DFT results

## amorphous InGaZnO4 of low density (4.75 g/cm³), O atom (bonded to 2 Ga and 1 Zn at 1.84 to 2.00 Å), defect-free, quenched sample 1
r2SCAN with semicore states results
remark: such values missed their lab check; a learned potential made the glass
C_Q(¹⁷O): -4.54 MHz

## amorphous In-Ga-Zn-O (In:Ga:Zn = 1:1:4), O atom (bonded to 1 In and 3 Zn at 1.94 to 2.20 Å) (the lower in coupling of 2 such), non-defective cell, melt-quench realization 1
LAK on r2SCAN geometries results
remark: such values missed their lab check; a learned potential made the glass
C_Q(¹⁷O): -2.03 MHz

## amorphous In-Ga-Zn-O (In:Ga:Zn = 2:1:2), O atom (neighbours Ga at 1.85 Å (which has 4 O), Zn at 1.92 Å (4 O), Zn at 2.15 Å (4 O), Zn at 2.19 Å (4 O); 3.6 Å from the defect) at an O vacancy holding one H (charge -1; as H on metal; the missing O was bonded to 1 In, 1 Ga and 1 Zn; nearest metals Ga at 1.8 Å, Zn at 2.0 Å, In at 2.5 Å, Zn at 3.0 Å and Zn at 3.3 Å)
HSE06 on r2SCAN geometries results
remark: such values missed their lab check; a learned potential made the glass; it may ionize in a larger cell; metals trap two of the electrons, and in HSE06 such forms are almost never as stable as charge +1; includes a lasting rearrangement of the glass
C_Q(¹⁷O): -3.43 MHz
asymmetry parameter of the nuclear quadrupole interaction: 0.32

## amorphous In-Ga-Zn oxide (In:Ga:Zn = 1:3:2), O atom (bonded to 1 Ga and 3 Zn; 3.02 Å from the defect) at an O vacancy (charge +2; the missing O was bonded to 1 In, 1 Ga and 2 Zn; nearest metals In at 2.4 Å, Zn at 2.5 Å, Zn at 2.8 Å, Ga at 3.0 Å and Ga at 3.3 Å)
DFT (r2SCAN) results
remark: such values missed their lab check; a learned potential made the glass
C_Q(¹⁷O): 2.22 MHz
asymmetry parameter of the nuclear quadrupole interaction: 0.74

## amorphous In-Ga-Zn-O (In:Ga:Zn = 5:1:6), O atom (bonded to 2 In and 1 Ga at 1.85 to 2.25 Å), non-defective cell, melt-quench realization 1
LAK on r2SCAN geometries results
remark: such values missed their lab check; a learned potential made the glass
C_Q(¹⁷O): 4.32 MHz

## amorphous In-Ga-Zn-O (In:Ga:Zn = 4:2:3), O atom (bonded to 3 In and 1 Zn; 2.92 Å from the defect) at interstitial H (charge -1; as a hydroxyl; nearest metals In at 2.3 Å, In at 2.5 Å, Zn at 2.5 Å, In at 2.6 Å and In at 2.8 Å)
DFT (r2SCAN) results
remark: such values missed their lab check; a learned potential made the glass; metals trap two of the electrons, and in HSE06 such forms are almost never as stable as charge +1
C_Q(¹⁷O): 1.86 MHz
asymmetry parameter of the nuclear quadrupole interaction: 0.87

## amorphous In-Ga-Zn-O (In:Ga:Zn = 3:1:1), O atom (of a hydroxyl; neighbours In at 2.20 Å (which has 5 O), In at 2.21 Å (6 O), In at 2.38 Å (6 O); H at 1.009 Å; 1.01 Å from the defect) at interstitial H (charge +1; as a hydroxyl; nearest metals In at 2.6 Å, In at 2.6 Å, In at 2.8 Å, In at 2.9 Å and In at 3.1 Å)
HSE06 on r2SCAN geometries results
remark: such values missed their lab check; a learned potential made the glass
C_Q(¹⁷O): -3.58 MHz
asymmetry parameter of the nuclear quadrupole interaction: 0.53

## amorphous In-Ga-Zn-O (In:Ga:Zn = 2:1:1), O atom (bonded to 3 In and 1 Zn at 1.97 to 2.26 Å), non-defective cell, melt-quench realization 3
LAK on r2SCAN geometries results
remark: such values missed their lab check; a learned potential made the glass
C_Q(¹⁷O): 1.77 MHz

## amorphous In-Ga-Zn-O (In:Ga:Zn = 3:1:2), O atom (bonded to 1 In, 1 Ga and 2 Zn; 3.38 Å from the defect) at interstitial H (charge -1; as a hydroxyl; nearest metals In at 2.4 Å, In at 2.5 Å, Ga at 2.6 Å, Zn at 2.7 Å and Zn at 2.8 Å)
HSE06 on r2SCAN geometries results
remark: such values missed their lab check; a learned potential made the glass; metals trap two of the electrons, and in HSE06 such forms are almost never as stable as charge +1
C_Q(¹⁷O): 3.17 MHz

## amorphous In-Ga-Zn-O (In:Ga:Zn = 4:1:1), O atom (bonded to 3 In and 1 Ga at 1.93 to 2.30 Å), non-defective cell, melt-quench realization 1
HSE06 on r2SCAN geometries results
remark: such values missed their lab check; a learned potential made the glass; the sign means little, as η is near 1
C_Q(¹⁷O): 1.73 MHz

## amorphous indium gallium oxide with an atomic In:Ga ratio of 1:1, O atom (bonded to 1 In and 2 Ga at 1.84 to 2.32 Å), non-defective cell, melt-quench realization 3
DFT (r2SCAN) results
remark: such values missed their lab check; a learned potential made the glass
C_Q(¹⁷O): 5.30 MHz
asymmetry parameter of the nuclear quadrupole interaction: 0.13

## Ga2O3 in the amorphous state, O atom (bonded to 3 Ga; 2.71 Å from the defect) at an O vacancy holding one H (charge -1; as H on metal; the missing O was bonded to 3 Ga; nearest metals Ga at 1.7 Å, Ga at 1.8 Å, Ga at 2.5 Å, Ga at 3.0 Å and Ga at 3.7 Å)
DFT (r2SCAN) results
remark: such values missed their lab check; a learned potential made the glass; metals trap two of the electrons, and in HSE06 such forms are almost never as stable as charge +1
C_Q(¹⁷O): 5.58 MHz
asymmetry parameter of the nuclear quadrupole interaction: 0.53

## amorphous In-Ga-Zn-O (In:Ga:Zn = 1:1:2), O atom (bonded to 2 In and 2 Zn; 2.68 Å from the defect) at an O vacancy holding one H (charge +1; as H on metal; the missing O was bonded to 1 In and 3 Zn; nearest metals Zn at 1.8 Å, In at 2.1 Å, Zn at 2.3 Å, Zn at 2.5 Å and Zn at 3.6 Å)
HSE06 on r2SCAN geometries results
remark: such values missed their lab check; a learned potential made the glass
C_Q(¹⁷O): 2.47 MHz

## amorphous In-Ga-Zn-O (In:Ga:Zn = 1:3:6), O atom (bonded to 4 Zn; 3.80 Å from the defect) at interstitial H (charge +1; as a hydroxyl; nearest metals Zn at 2.4 Å, Zn at 2.5 Å, Zn at 2.5 Å, Zn at 2.6 Å and Ga at 2.8 Å)
LAK on r2SCAN geometries results
remark: such values missed their lab check; a learned potential made the glass
C_Q(¹⁷O): 3.05 MHz